Computed values

Compound & Symmetry & Method & Remark & Electron effective mass m* [m₀] \\
\hline
Ge$_{4}$SSe$_{2}$Te & P4mm & r²SCAN & - & 0.21 \\
MgCd$_{2}$HgS$_{4}$ & Pm & r²SCAN & - & 0.18 \\
Bi$_{2}$TeS$_{3}$ & P1 & TASK & - & 0.36 \\
LuSc$_{3}$In$_{2}$N$_{6}$ & P3m1 & GGA-PBEsol & - & 0.32 \\
In2AuAlSb2P2 & P1 & r²SCAN & - & 0.12 \\
Ca$_{2}$BiIO$_{6}$ & R3 & GGA-PBEsol & doubtful & 0.65 \\
Al$_{3}$P$_{2}$As & P-4m2 & SCAN & doubtful & 0.33 \\
Y3InS6 & R3 & MS1 & - & 0.94 \\
SrCaZnBi$_{2}$ & Cmc2$_{1}$ & HISS & - & 0.07 \\
Al$_{2}$NP & P-4m2 & GGA-PBEsol & - & 0.33 \\
SrAg$_{2}$Se$_{2}$ & P-3m1 & WC & - & 0.07 \\
ZrMo$_{2}$S$_{8}$ & P-3m1 & r2SCAN+D3(BJ) & - & 0.71 \\
Al$_{5}$P$_{2}$AsSb$_{2}$ & R3m & GGA-PBEsol & - & 0.35 \\
TaNbP$_{2}$O$_{10}$ & Amm2 & GGA-PBEsol & - & 1.95 \\
NaCaP & F-43m & GGA-PBEsol & - & 0.66 \\
Hf$_{4}$Pt$_{3}$NiGe$_{4}$ & R3m & r²SCAN & - & 1.11 \\
NaInGeO$_{4}$ & I-4 & SCAN+rVV10 & - & 0.40 \\
CsGaGeSeS$_{3}$ & P1 & GGA-PBEsol & - & 0.34 \\
KRhTe$_{2}$ & P-3m1 & r2SCAN+D3(BJ)-ATM & - & 0.28 \\
RbLiCd$_{3}$O$_{4}$ & Cm & GGA-PBEsol & - & 0.21 \\
AgScSnS$_{4}$ & Imma & r²SCAN & - & 0.20 \\
MgCu2SiTe3Se & Cm & r2SCAN+SOC & doubtful & 0.36 \\
ScZn$_{2}$SbSO$_{5}$ & P1 & r2SCAN+rVV10 & - & 0.32 \\
YAgF$_{4}$ & P4/mmm & DFT-LDA & - & 0.53 \\
RbCuS & Cmcm & LDA+U & - & 0.51 \\
ZnGeN$_{2}$ & R-3m & r²SCAN & - & 0.36 \\
In$_{4}$S$_{4}$TeSe & C2/m & r²SCAN & - & 0.62 \\
Ba2As2O7 & Imma & GGA-PBEsol & - & 0.30 \\
Rb$_{2}$CuAgZn$_{2}$Se$_{4}$ & C2/m & HLE17 & - & 0.32 \\
PtSO$_{4}$ & I-4 & r²SCAN & doubtful: two programs disagree under PBEsol & 3.64 \\
K2Na2HfTe4 & C222 & GGA-PBEsol & - & 1.10 \\
ZnP$_{2}$ & I4$_{1}$22 & SCAN & - & 0.27 \\